Calculated properties

Calculations on triclinic Na6ScTa3Si6O24 in P1 with r2SCAN meta-GGA yield a volume of 12.8 A^3/atom.

Calculations on NbMn3Ni12 in P4/mmm with r2SCAN meta-GGA yield a volume of 11.4 A^3/atom.